First-principles data

formula  space group  system  functional  remark  maximum zone-center phonon frequency (no LO-TO splitting) [1/cm]
ZrHf  P-6m2, hexagonal  +2% biaxial strain in the (0001) plane  DFT-PBEsol  without LO-TO splitting  140